Simulation summary

SevenNet-0 (machine-learned potential) run on tetragonal BiLiCs2Br6 (No. 123) finished: minimum optical phonon frequency ω_min at the Γ point (imaginary modes negative) = -97.53 cm⁻¹
PET-OMAD-S (machine-learned potential) run on TaAlN (P4/nmm) finished: minimum optical phonon frequency ω_min at the Γ point (imaginary modes negative) = 76.27 cm⁻¹
PET-OMat-S (machine-learned potential) run on KMgSb (P4/nmm) finished: minimum optical phonon frequency ω_min at the Γ point (imaginary modes negative) = 73.58 cm⁻¹
PBEsol run on ScSbSeTe2, sheet, +1.2% biaxial strain in its plane finished: minimum optical phonon frequency ω_min at the Γ point (imaginary modes negative) = 47.34 cm⁻¹
r2SCAN run on half-Heusler NiTiSi finished: minimum optical phonon frequency ω_min at the Γ point (imaginary modes negative) = 302.1 cm⁻¹
revPBE run on cassiterite (SnO2), ε_[001] = +0.75%, uniaxial finished: minimum optical phonon frequency ω_min at the Γ point (imaginary modes negative) = 57.06 cm⁻¹
PBE run on FeSi-type RuSi (P213), at 6 GPa finished: minimum optical phonon frequency ω_min at the Γ point (imaginary modes negative) = 162.4 cm⁻¹
PBE+D3 run on cubic GaAg2Li (No. 225), lattice parameters set to LiAg2Al values finished: minimum optical phonon frequency ω_min at the Γ point (imaginary modes negative) = 105.7 cm⁻¹
MACE-MPA-0 (machine-learned potential) run on C, freestanding sheet finished: minimum optical phonon frequency ω_min at the Γ point (imaginary modes negative) = 710.0 cm⁻¹
PET-OMat-S (machine-learned potential) run on trigonal MoZrN2 (No. 164) finished: minimum optical phonon frequency ω_min at the Γ point (imaginary modes negative) = 144.3 cm⁻¹
PBEsol run on Ti2ZnSn (Pmmm), at 4.5 GPa finished: minimum optical phonon frequency ω_min at the Γ point (imaginary modes negative) = 122.1 cm⁻¹
PET-OMat-S (machine-learned potential) run on trigonal GaIn5P6 (No. 156) finished: minimum optical phonon frequency ω_min at the Γ point (imaginary modes negative) = 35.33 cm⁻¹
PET-MAD-S 1.6 (machine-learned potential) run on orthorhombic Mo2WSi6 (No. 21), ε_[100] = +1%, uniaxial finished: minimum optical phonon frequency ω_min at the Γ point (imaginary modes negative) = 162.9 cm⁻¹
EAM (force field) run on hcp Ag (P63/mmc), -3.6% biaxial strain in the (0001) plane finished: minimum optical phonon frequency ω_min at the Γ point (imaginary modes negative) = 71.26 cm⁻¹
PBEsol run on trigonal HgCdSTe (No. 156), biaxial ε∥ = +2%, (0001) plane finished: minimum optical phonon frequency ω_min at the Γ point (imaginary modes negative) = 23.47 cm⁻¹
GFN1-xTB (tight binding) run on wurtzite InN (P63mc), -2.25% biaxial strain in the (11-20) plane, other dimensions held finished: minimum optical phonon frequency ω_min at the Γ point (imaginary modes negative) = 64.94 cm⁻¹
LDA run on trigonal SiGe7 (No. 156), ε_[0001] = -1.5%, uniaxial finished: minimum optical phonon frequency ω_min at the Γ point (imaginary modes negative) = 48.10 cm⁻¹
PBEsol run on cubic BiYBa2O6 (No. 225), lattice parameters set to Ba2YNbO6 values finished: minimum optical phonon frequency ω_min at the Γ point (imaginary modes negative) = -134.3 cm⁻¹
MACE-MPA-0 (machine-learned potential) run on tetragonal Ta3TiO8 (No. 123) finished: minimum optical phonon frequency ω_min at the Γ point (imaginary modes negative) = -200.2 cm⁻¹
GFN1-xTB (tight binding) run on hexagonal MoWS4 (No. 187), ε_[11-20] = -1%, uniaxial (remark: doubtful: it relaxed to a cell whose proportions differ from the given one's by over 8%) finished: minimum optical phonon frequency ω_min at the Γ point (imaginary modes negative) = 22.04 cm⁻¹
CHGNet 0.3.0 (machine-learned potential) run on MoTe2, freestanding sheet, in-plane strain: -1%, biaxial finished: minimum optical phonon frequency ω_min at the Γ point (imaginary modes negative) = 91.65 cm⁻¹
PBE run on tetragonal SnPbSSe (No. 123), +2% [110] uniaxial strain, lateral dimensions fixed finished: minimum optical phonon frequency ω_min at the Γ point (imaginary modes negative) = -108.7 cm⁻¹
PBEsol run on tetragonal GaIn3Se4 (No. 121) finished: minimum optical phonon frequency ω_min at the Γ point (imaginary modes negative) = -29.38 cm⁻¹
PBEsol run on hexagonal-diamond Ge (P63/mmc), -0.5% uniaxial strain along [11-20] finished: minimum optical phonon frequency ω_min at the Γ point (imaginary modes negative) = 48.04 cm⁻¹